Crystal  Space group  Method  Remark  Mixing energy relative to GeSiN₂O and GeCN₂O in the Cc structure [meV/atom]
triclinic Ge₂SiCN₄O₂  P1  DFT-HSE06  doubtful: it includes the strain energy of another functional's geometry  29.93